Computed values

crystal, system, method, remark, quadrupole coupling C_Q of ¹⁷O [MHz], field-gradient asymmetry η
InGaZnO4 (amorphous), "O atom (bonded to 2 In and 1 Ga; 2.75 Å from the defect) at interstitial H (charge +1; as a hydroxyl; nearest metals In at 2.6 Å, In at 2.6 Å, In at 2.8 Å, Ga at 3.3 Å and In at 3.3 Å)", DFT-r2SCAN, "such values missed their lab check; a learned potential made the glass; the sign means little, as η is near 1", 3.72, 0.95